compound & symmetry & experiment & method & ΔEf [eV atom⁻¹] \\
\hline
orthorhombic TlAlO2 & Ima2, #46 & - & DFT-r2SCAN & -2.3 \\
orthorhombic MnBrF & Pmmn, #59 & - & r²SCAN+rVV10 & -2.0 \\
hexagonal Os3IrB4 & P-6m2, #187 & - & DFT-r2SCAN & -0.2 \\
cubic AcPt3S4 & Pm-3n, #223 & - & r²SCAN+rVV10 & -1.1 \\
orthorhombic Ga4SbAs3 & Pmc21, #26 & - & r²SCAN+rVV10 & -0.4 \\
orthorhombic YRhAl2 & Cmcm, #63 & - & DFT-r2SCAN & -0.9 \\
cubic copper(I) iodide & Fm-3m, #225 & CuI (F-43m): formation enthalpy = -68.2 kJ/mol (298 K) & r²SCAN+D4 & 0.0 \\
rhombohedral MgZnO2 & R-3m, #166 & - & DFT-r2SCAN & -2.3 \\
trigonal Ti(SO3)(SO4) & P-3, #147 & - & DFT-r2SCAN & -1.9 \\
rhombohedral Li2Er4H4S5 & R-3m, #166 & - & DFT-PBEsol & -1.6 \\
orthorhombic Li2MgO2 & I212121, #24 & - & DFT-r2SCAN & -2.3 \\
rhombohedral La2YGaO6 & R-3, #148 & - & DFT-r2SCAN & -3.3 \\
trigonal Al3BPN3 & P3m1, #156 & - & DFT-r2SCAN & -1.2 \\
rock-salt lanthanum monosulfide & - & formation enthalpy = -456 kJ/mol (298 K) & r²SCAN+rVV10 & -2.5 \\
orthorhombic SmNiGe & Pnma, #62 & - & DFT-PBEsol & -0.8 \\
orthorhombic TaO(AsO4) & Pnma, #62 & - & DFT-r2SCAN & -2.2 \\
cubic AcTe & Fm-3m, #225 & - & DFT-PBE & -1.5 \\
monoclinic ZrNbCo2As2 & P21/m, #11 & - & DFT-r2SCAN & -0.7 \\
trigonal Th2N2Se & P-3m1, #164 & - & DFT-r2SCAN & -2.2 \\
HfV2N & P4/nmm & - & r²SCAN+rVV10 & -1.0 \\
stishovite (SiO2) & P42/mnm & formation enthalpy = -874.4 kJ/mol (stishovite, 298 K) & r²SCAN+rVV10 & -3.0 \\
tetragonal SrAu3Ge & P4/nmm, #129 & - & DFT-PBE & -0.5 \\
TlBi2Cl7 & P-1 & - & r²SCAN+rVV10 & -1.2 \\
hexagonal LaAcAl6 & P-6m2, #187 & - & DFT-r2SCAN & -0.4 \\